DFT results

[HSE] MgYIn (P31m), Cd substituting for Mg, 1 in 9: density of states within about 0.4 eV of the Fermi level = 0.207 states/eV per atom
[GGA-PBEsol] trigonal ZrNb₃Al₂C₂ (No. 156): density of states within about 0.4 eV of the Fermi level = 0.365 states/eV per atom
[HSE] tetragonal Sr₂Pt₄Ga₃Sn (No. 115), neutral Sn_Pt (site 3 of 3), 30-atom supercell: density of states within about 0.4 eV of the Fermi level = 0.336 states/eV per atom
[HSE] tetragonal ordered Sn₀.₅Ge₃.₅C (No. 119), neutral C_Ge (site 4 of 4), 50-atom supercell: density of states within about 0.4 eV of the Fermi level = 0.166 states/eV per atom